Calculated properties

With r2SCAN, we obtain for GeHfCSn (P3m1) an energy of formation of 0.43 eV/atom.